Task: estimate the HSE06 hybrid DFT result for the Y-Ru-In compound Y3Ru2In (P4/mmm).
Answer: incompressibility 92 GPa

Q: What does r2SCAN meta-GGA give for Sr2AgAl (P21/m)?
A: The Debye temperature Θ_D from the average sound velocity is 178.3 K.

Task: estimate the DFT-LDA result for tin platinum selenide (SnPt2Se6) (C2/m) (+1% uniaxial strain along [010]).
Answer: theoretical direct band gap 0.914 eV

Q: What does PET-OMat-S (machine-learned potential) give for the Sc-Mo-Al-In compound ScMo2AlIn3 (Cmmm) (Cmmm order with 50% unlike pairs)?
A: The Voigt–Reuss–Hill shear modulus is 61.81 GPa, the VRH Young's modulus is 157.3 GPa, the highest Γ-point phonon frequency of the simulation cell is 297.1 1/cm, the energy relative to the Fmm2 ordering is -1.033 meV per atom, the ν_H is 0.272 and the longitudinal wave speed c_L in a polycrystal is 5.162 km s⁻¹.

Q: What does MS-B86bl give for PbSnTeSe (Pmm2) (-0.5% uniaxial strain along [100])?
A: The atomic volume is 31.5 A^3/atom.

Task: estimate the PET-MAD-S 1.6 (machine-learned potential) result for thallium gold cadmium sulfide (TlAuCdS2) (P2/c).
Answer: lowest zone-centre optic mode frequency (negative when imaginary) 29.95 1/cm

Q: What does r2SCAN meta-GGA give for the Ta-Nb compound Ta3Nb4 (I4/mmm)?
A: The incompressibility is 187 GPa.

Q: What does r2SCAN meta-GGA give for Ga6PAs5 (C2) (+1% uniaxial strain along [100])?
A: The theoretical band gap is 1.11 eV.

Task: estimate the PET-OMAD-S (machine-learned potential) result for CdAg2SiSe2Te2 (Fmm2).
Answer: incompressibility 50 GPa

Q: What does r2SCAN meta-GGA give for the Mn-Ni compound MnNi5 (P-62m) (-1.5% biaxial strain in the (0001) plane)?
A: The magnetic moment is 1.14 μB per atom.

Task: estimate the DFT (PBEsol) result for the Ti-Al compound Ti4Al3 (P6/mmm) (+2% uniaxial strain along [11-20], other dimensions held).
Answer: mean density of states in a window of roughly ±0.2 eV centred on E_F 0.607 states/eV per atom, elastic strain energy 5.051 meV per atom and tension-positive uniaxial stress 4.928 GPa

Task: estimate the r2SCAN meta-GGA result for SnGe7C2 (I-4m2).
Answer: theoretical band gap 0.00 eV